Calculated properties

crystal & space group & system & functional & result \\
\hline
copper niobium selenide (Cu$_3$NbSe$_4$) & I$\bar{4}$2m, no. 121 & - & PET-OMat-S (machine-learned potential) & heat of formation -0.35 eV atom⁻¹ \\
Sc$_8$In$_2$AlGa & Imm2, no. 44 & +4.5% (100) biaxial strain & DFT (r2SCAN) & unit-cell edge length a 4.767 angstrom; lattice parameter b 13.01 angstrom; c 8.944 angstrom; mass density 4.106 g cm⁻³; mean nearest-neighbour distance 2.950 angstrom; shortest Al nearest-neighbour distance 2.875 angstrom \\
In3Al3Se2Te4 & Cm & +0.5% biaxial strain in the (001) plane & HSE06+D3 & V/N 32.7 Å³/atom \\
In$_7$P$_2$AsSb$_4$ & R3m, no. 160 & - & PET-OMAD-S (machine-learned potential) & V/N 30.9 Å³/atom \\
TiAlBr$_6$ & R$\bar{3}$, no. 148 & - & DFT-PBEsol & elastic tensor component C$_{13}$ 22.62 GPa; elastic tensor component C$_{33}$ 77.74 GPa; elastic tensor component C$_{44}$ 31.50 GPa; maximum atom-resolved spin moment 0.836 μB; Poisson's ratio (Voigt–Reuss–Hill average) 0.195; longitudinal wave velocity of the polycrystalline aggregate 3.795 km s⁻¹ \\
Li$_3$CeSb$_2$ & P$\bar{3}$m1, no. 164 & - & hybrid DFT (HSE06) & maximum atom-resolved spin moment 0.988 μB \\
Lu$_2$BiO$_2$ & I4/mmm, no. 139 & at p = 4 GPa & DFT (r2SCAN) & relative volume variation -4.596 % \\
Co$_2$Ni$_3$Al$_4$ & Pmmm, no. 47 & - & PET-OMat-S (machine-learned potential) & V/N 14.5 Å³/atom \\